DFT results

- aluminum impurity at the (11-23)[1-100] symmetric tilt boundary in hexagonal close-packed ruthenium, Ru-site substitution, d = 1.7 Å from the GB plane, GB area per solute 0.83 nm²: r2SCAN (remark: this method missed its lab check) E_seg vs. substitutional solute in bulk Ru (E_seg < 0: segregation favored) -0.53 eV